Crystal & Symmetry & Method & Result \\
\hline
Ti$_{4}$Ni$_{2}$As$_{3}$ & Amm2, No. 38 & r2SCAN & formation energy -0.86 eV atom⁻¹ \\
CaMg2WO6 & R3 & r2SCAN & band gap pressure coefficient 4.3 meV/GPa; calculated slope of E$_{g}$ versus the natural logarithm of volume -0.57 eV; calculated hydrostatic deformation potential of the lowest direct gap (dE/d ln V) -0.76 eV; bulk modulus (K) 134 GPa \\
CsGaH$_{4}$ & Pnma, No. 62 & r2SCAN & valence-band separation E$_{v1}$ − E$_{v2}$ 0.00 eV \\
Sr$_{3}$Pd$_{2}$Zn$_{4}$ & C2/m, No. 12 & r2SCAN & mean Bader charge on strontium atoms 1.37 e; mean Bader charge on palladium atoms -1.21 e; mean Bader charge on zinc atoms -0.42 e \\
Y$_{10}$Si$_{3}$Sb$_{3}$ & P$\bar{6}$2m, No. 189 & r2SCAN & occupation n_5p per Sb atom 3.7; antimony 5p band centre (filled states only, Fermi level at zero) -3.34 eV \\
WCoNiRu & Pmmm, No. 47 & r2SCAN & plasma frequency ω$_{p}$ 3.98 eV; root-mean-square Fermi velocity 3.92 ×10⁵ m/s; electrical resistivity times electron MFP 13.8 ×10⁻¹⁶ Ω m²; minimum plasma energy ħω_p 3.60 eV; largest principal plasma frequency 4.52 eV; best-axis ρλ 10.6 ×10⁻¹⁶ Ω m² \\
Tl2PaNp2Se6 & C2/m & r2SCAN+rVV10 & net spin moment 0.00 μB/atom \\
Eu3Si2S8 & R-3c & r2SCAN & formation energy -1.58 eV atom⁻¹ \\
BaRhPF & P4/nmm, No. 129 & r2SCAN & ε$_{2}$^inter(3 eV) 6.6; ε$_{2}$^inter(5 eV) 2.9 \\
RaLa2H8 & Immm & r2SCAN shifted to the HSE06 gap & calculated offset of the absorption onset above the band gap 0.46 eV; threshold energy for direct absorption of 10 per micrometer 3.12 eV; direct-transition absorption coefficient α(589 nm) 0.00 per μm; ideal PCE at 0.5 μm absorber thickness (direct transitions only) 4.4 % \\
K$_{5}$TaO$_{5}$ & C2/c, No. 15 & r2SCAN & mean Bader charge on potassium atoms 0.82 e; mean Bader charge on tantalum atoms 2.83 e; mean Bader charge on oxygen atoms -1.38 e \\
C$_{12}$H$_{8}$F$_{3}$N$_{3}$O & P$\bar{1}$, No. 2 & r2SCAN+rVV10 & principal EFG component V$_{zz}$ at the O site -15.6 ×10²¹ V/m²; η$_{Q}$(O) 0.17; O quadrupolar coupling constant C$_{Q}$ (absolute value) 9.65 MHz; max. NQR freq. (O) 2.88 MHz \\